Computed values

1. ScMgAgSn (Pmmm): r²SCAN (remark: metallic, and in good metals electrons carry most of the heat) Pugh's ductility index (B/G) 1.91, longitudinal elastic wave velocity (vl) 4.52 km s⁻¹, transverse speed of sound 2.51 km s⁻¹, average acoustic velocity 2.79 km s⁻¹, Debye characteristic temperature 303 K, κL,min 0.71 W/(m·K)
2. Ti₂CrRh (P4/mmm): r²SCAN (remark: metallic, and in good metals electrons carry most of the heat) Pugh's ductility index (B/G) 2.16, longitudinal elastic wave velocity (vl) 6.12 km s⁻¹, transverse speed of sound 3.28 km s⁻¹, average acoustic velocity 3.66 km s⁻¹, Debye characteristic temperature 448 K, κL,min 1.2 W/(m·K)
3. SrMgGe (P4/nmm): r²SCAN Pugh's ductility index (B/G) 1.31, longitudinal elastic wave velocity (vl) 4.76 km s⁻¹, transverse speed of sound 2.93 km s⁻¹, average acoustic velocity 3.23 km s⁻¹, Debye characteristic temperature 324 K, κL,min 0.67 W/(m·K)
4. Ca₄AlSn₃ (I4/mcm): r²SCAN (remark: metallic, and in good metals electrons carry most of the heat) Pugh's ductility index (B/G) 1.77, longitudinal elastic wave velocity (vl) 4.24 km s⁻¹, transverse speed of sound 2.41 km s⁻¹, average acoustic velocity 2.68 km s⁻¹, Debye characteristic temperature 263 K, κL,min 0.55 W/(m·K)
5. VCrRuGa (F-43m): r²SCAN (remark: metallic, and in good metals electrons carry most of the heat) Pugh's ductility index (B/G) 1.88, longitudinal elastic wave velocity (vl) 6.17 km s⁻¹, transverse speed of sound 3.44 km s⁻¹, average acoustic velocity 3.83 km s⁻¹, Debye characteristic temperature 480 K, κL,min 1.3 W/(m·K)
6. In(SeO₃)(OH) (P1̄): r²SCAN Pugh's ductility index (B/G) 1.88, longitudinal elastic wave velocity (vl) 3.90 km s⁻¹, transverse speed of sound 2.18 km s⁻¹, average acoustic velocity 2.42 km s⁻¹, Debye characteristic temperature 306 K, κL,min 0.83 W/(m·K)
7. HfCoRuIn (F-43m): r²SCAN (remark: metallic, and in good metals electrons carry most of the heat) Pugh's ductility index (B/G) 1.71, longitudinal elastic wave velocity (vl) 4.91 km s⁻¹, transverse speed of sound 2.81 km s⁻¹, average acoustic velocity 3.13 km s⁻¹, Debye characteristic temperature 370 K, κL,min 0.93 W/(m·K)
8. C₆H₈Cu₂I₂N₂ (P1̄): r²SCAN+rVV10 Pugh's ductility index (B/G) 2.47, longitudinal elastic wave velocity (vl) 2.75 km s⁻¹, transverse speed of sound 1.41 km s⁻¹, average acoustic velocity 1.58 km s⁻¹, Debye characteristic temperature 203 K, κL,min 0.58 W/(m·K)
9. V2Ni9Si (P4/mmm): r²SCAN (remark: metallic, and in good metals electrons carry most of the heat) Pugh's ductility index (B/G) 2.25, longitudinal elastic wave velocity (vl) 6.61 km s⁻¹, transverse speed of sound 3.50 km s⁻¹, average acoustic velocity 3.91 km s⁻¹, Debye characteristic temperature 527 K, κL,min 1.6 W/(m·K)
10. La₆BiSb₅ (C2/m): r²SCAN+rVV10 (remark: metallic, and in good metals electrons carry most of the heat) Pugh's ductility index (B/G) 1.72, longitudinal elastic wave velocity (vl) 3.92 km s⁻¹, transverse speed of sound 2.25 km s⁻¹, average acoustic velocity 2.49 km s⁻¹, Debye characteristic temperature 227 K, κL,min 0.44 W/(m·K)
11. Y4Ir7Ge6 (Im-3m): r²SCAN (remark: metallic, and in good metals electrons carry most of the heat) Pugh's ductility index (B/G) 1.64, longitudinal elastic wave velocity (vl) 5.05 km s⁻¹, transverse speed of sound 2.93 km s⁻¹, average acoustic velocity 3.25 km s⁻¹, Debye characteristic temperature 375 K, κL,min 0.91 W/(m·K)
12. V₄Cr₃Ga (P4/mmm): r²SCAN (remark: metallic, and in good metals electrons carry most of the heat) Pugh's ductility index (B/G) 1.37, longitudinal elastic wave velocity (vl) 5.30 km s⁻¹, transverse speed of sound 3.23 km s⁻¹, average acoustic velocity 3.57 km s⁻¹, Debye characteristic temperature 452 K, κL,min 1.2 W/(m·K)
13. HfZnGe₂ (P4/nmm): r²SCAN (remark: metallic, and in good metals electrons carry most of the heat) Pugh's ductility index (B/G) 1.66, longitudinal elastic wave velocity (vl) 4.65 km s⁻¹, transverse speed of sound 2.69 km s⁻¹, average acoustic velocity 2.99 km s⁻¹, Debye characteristic temperature 346 K, κL,min 0.85 W/(m·K)
14. Sr₄Bi₂S (Cmce): r²SCAN+rVV10 Pugh's ductility index (B/G) 1.83, longitudinal elastic wave velocity (vl) 3.38 km s⁻¹, transverse speed of sound 1.90 km s⁻¹, average acoustic velocity 2.12 km s⁻¹, Debye characteristic temperature 188 K, κL,min 0.36 W/(m·K)
15. Ca₃Mg₂Cu₄ (C2/m): r²SCAN (remark: metallic, and in good metals electrons carry most of the heat) Pugh's ductility index (B/G) 2.66, longitudinal elastic wave velocity (vl) 4.36 km s⁻¹, transverse speed of sound 2.18 km s⁻¹, average acoustic velocity 2.45 km s⁻¹, Debye characteristic temperature 260 K, κL,min 0.62 W/(m·K)
16. HI₃O₈ (P2₁/c): r²SCAN+rVV10 Pugh's ductility index (B/G) 1.46, longitudinal elastic wave velocity (vl) 3.47 km s⁻¹, transverse speed of sound 2.07 km s⁻¹, average acoustic velocity 2.29 km s⁻¹, Debye characteristic temperature 288 K, κL,min 0.75 W/(m·K)